[PBEsol on HSE06 geometries] monoclinic HfO2 (space group P21/c), C on O's site next to interstitial Li, charge 0, spin 1/2, on the O site with 4 Hf at a mean 2.20 Å, about C1 symmetry, nucleus: O with 4 Hf at 2.16 to 2.28 Å, 2.64 Å from the atom with the most spin: isotropic part of the ¹⁷O hyperfine tensor = -8.73 MHz, ¹⁷O dipolar hyperfine coupling T (A∥ = a_iso + 2T) = -5.90 MHz, spin density integrated over the atom's Voronoi cell = 0.036 electrons